[rev-vdW-DF2] N₂H₄* → NH₂NH* + H* on Mo(110) precovered with 12.5 CO/nm², periodic surface cell of 1.12 square nanometres (remark: this method missed its lab check on clean surfaces' barriers): activation barrier from the adsorbed reactant = 1.27 eV, reverse activation barrier from the separately adsorbed products = 1.93 eV, energy of the transition state less that on the clean surface, both relative to the gas = 0.77 eV
[r2SCAN+rVV10//rev-vdW-DF2] reaction Rh(C2H4)2(acac)* → Rh(C2H4)2* + acac* on Rh(211) precovered with 11.2 B per nm², 1.78 nm² cell, acac: acetylacetonate (remark: the same calculation in rev-vdW-DF2 missed its lab check on clean surfaces' barriers; the slab's lower magnetic state isn't used): activation barrier from the adsorbed reactant = 0.49 eV